1. amorphous InGaZnO4 of low density (5.53 g/cm³), O atom (neighbours Ga at 1.91 Å (which has 4 O), Zn at 1.98 Å (4 O), Zn at 2.12 Å (4 O), Zn at 2.13 Å (5 O); 2.46 Å from the defect) at an O vacancy (charge +2; the missing O was bonded to 1 In, 1 Ga and 2 Zn; nearest metals Zn at 1.5 Å, Ga at 2.3 Å, In at 2.4 Å, Ga at 3.2 Å and Zn at 3.3 Å): HSE06 on r²SCAN geometries (remark: such values missed their lab check; a learned potential made the glass) C_Q(¹⁷O) -2.36 MHz, EFG tensor asymmetry 0.56